Computed values

Within hybrid DFT (HSE06), Cs2TlPu3O12 [C2/m] is found to have a calculated band-gap energy of 2.13 eV.

AuAlBr$_3$Cl [P1, No. 1] was studied in hybrid DFT (HSE06), where its calculated band-gap energy equals 3.51 eV.